Computed values

r²SCAN predicts that MgAgAu (P-3m1, no. 164) has a volume of 17.6 Å^3/atom.